[hybrid DFT (HSE06)] Ni3W4 (space group P1), Mo substituting for W (MoW) (site 2 of 4), substituted fraction x = 1/16: density of states within about 0.4 eV of the Fermi level = 0.618 states/eV per atom
[hybrid DFT (HSE06)] AlB2-type ScZn2(11-20) slab, 10.7 Å thin film: density of states within about 0.2 eV of the Fermi level = 0.675 states/eV per atom
[DFT-PBEsol] Se3SrZr(010) slab (space group Pnma), 3.9 Å thin film: calculated smallest direct gap = 1.539 eV
[DFT (LDA)] chalcopyrite As2SiZn, Ir substituting for Si (IrSi), substituted fraction x = 1/8 (remark: doubtful): net spin moment of the cell = 0.441 μB, largest spin moment on one atom = 0.140 μB
[DFT (r2SCAN)] Fe5Co2Pt2Ni (space group P4mm), (110) surface, 5.7 Å film: mean distance to the nearest neighbour = 2.463 Å, distance between the film's outermost nuclei = 4.280 Å, shortest distance between two atoms = 2.335 Å
[DFT-PBEsol] HfZrRuCo (space group F-43m), (110) surface, 4.5 Å film: work function = 3.99 eV
[BEEF-vdW] TaRhCoZn (space group F-43m), neutral Ta-on-Co antisite, 32-atom cell, from the pure elements (remark: doubtful: it includes the strain energy of another functional's geometry): formation energy = 1.59 eV
[MACE-MPA-0+D3(BJ) (machine-learned potential)] AlIn3O4 (space group Amm2): formation energy = -1.73 eV/atom